{"compound": "(101) surface of α-cristobalite SiO2 with 4.9 Q³ silanols/nm²", "system": "band of the Ru-C stretch of CH2 bonded to C and Ru (mixed with the skeletal bend at C bonded to three C and Ru; 2 modes per cell) at the reacting site after the step O-H* + Ru(EtCp)(dmpd) → O-Ru(dmpd)* + EtCpH (dmpd = 2,4-dimethylpentadienyl), A_cell = 1.6 nm²", "method": "GGA-PBEsol", "remark": "the product may have lower forms", "average length of the stretching bonds [angstrom]": 2.088}
{"compound": "β-Si3N4(0001) covered with NH2 (6.0 nm⁻²) and NH (6.0 nm⁻²)", "system": "band of the N-H stretch of weakly hydrogen-bonded NH bonded to Hf and Si (one mode per cell) at the reacting site after the step N-Hf(NH2)(NMe2)2* + NH3 → N-Hf(NH2)2(NMe2)* + HNMe2 (earlier: Hf(NMe2)4 binds at N-H and loses NMe2 as HNMe2, then NH3 replaces the grafted group's NMe2 with NH2, releasing HNMe2), A_cell = 1.5 nm²", "method": "r2SCAN+rVV10", "remark": "the product may have lower forms", "average length of the stretching bonds [angstrom]": 1.012, "bond-projected interatomic force constant in Cartesian coordinates [eV/Å²]": 41.8, "length of the H···N hydrogen bond [angstrom]": 2.47}
{"compound": "bare Ir(111)", "system": "band of the symmetric C-H stretch of CH3 bonded to Ir (one mode per cell) at the reacting site before the step Me* + H* → CH4 (earlier: CH4 dissociates at a bond to H), 1.0 nm² cell", "method": "rev-vdW-DF2", "average length of the stretching bonds [angstrom]": 1.100}
{"compound": "amorphous InGaZnO4 with 6.9 OH/nm²", "system": "band of the symmetric C-H stretch of CH3 bonded to C (2 modes per cell) at the reacting site after the step O-AlMe(OiPr)* + H2O → O-Al(OH)(OiPr)* + CH4 (earlier: AlMe2(OiPr) monomer binds at O-H and loses Me as CH4), A_cell = 1.2 nm²", "method": "rev-vdW-DF2", "remark": "one small patch, and a learned potential made the glass; the product may have lower forms", "average length of the stretching bonds [angstrom]": 1.103}
{"compound": "bare Ru(0001)", "system": "band of the W-F stretch of F bonded to W (one mode per cell) at the reacting site after the step WF6 → WF5* + F*, 1.0 nm² cell", "method": "GGA-PBEsol", "remark": "the product may have lower forms", "average length of the stretching bonds [angstrom]": 1.849}
{"compound": "Mo(110) with no preadsorbed species", "system": "band of the C-C stretch of CH bonded to two C and Mo (mixed with the bend of CH bonded to two C and Mo; the highest in wavenumber of 3 such; one mode per cell) at the reacting site after the step C5H5* → C5H4* + H* (earlier: Cp is adsorbed alone), A_cell = 1.1 nm²", "method": "GGA-PBEsol", "remark": "the product may have lower forms", "average length of the stretching bonds [angstrom]": 1.441}
{"compound": "OH-covered monoclinic HfO2(-111) (2.3 terminal OH nm⁻², 2.3 bridging OH nm⁻²)", "system": "band of the Hf-O stretch of OH bonded to two Hf (mixed with the bend of OH bonded to two Hf; the higher in wavenumber of 2 such; one mode per cell) at the reacting site before the step O-H* + O-Hf(OH)3* → (O)2Hf(OH)2* + H2O (earlier: HfCl4 binds at O-H and loses Cl as HCl, then H2O replaces the grafted group's Cl with OH, releasing HCl (three times)), A_cell = 1.3 nm²", "method": "GGA-PBEsol", "average length of the stretching bonds [angstrom]": 2.077}
{"compound": "hydroxylated α-Al2O3(0001) surface with 15.3 bridging OH groups per nm²", "system": "band of the antisymmetric C-H stretch of CH3 bonded to N (the higher in wavenumber of 2 such; 2 modes per cell) at the reacting site before the step O-H* + O-SiMe2(NMe2)* → (O)2SiMe2* + HNMe2 (earlier: SiMe2(NMe2)2 binds at O-H and loses NMe2 as HNMe2), A_cell = 1.4 nm²", "method": "r2SCAN+rVV10", "average length of the stretching bonds [angstrom]": 1.092, "bond-projected interatomic force constant in Cartesian coordinates [eV/Å²]": 30.1}
{"compound": "Si(001)-(2×1) slab with the remaining surface sites passivated by chlorine", "system": "band of the symmetric Si-Cl stretch of Cl bonded to Si (mixed with the Si-Si stretch of SiH bonded to two Cl and Si; one mode per cell) at the reacting site after the step SiHCl3(g) → SiHCl2* + Cl* (at the two atoms of one dimer (bare Si and bare Si)), A_cell = 2.4 nm²", "method": "r2SCAN+rVV10", "remark": "the product may have lower forms", "average length of the stretching bonds [angstrom]": 2.037, "bond-projected interatomic force constant in Cartesian coordinates [eV/Å²]": 15.7, "fraction of the band's vibrational character from the assigned motion [%]": 65}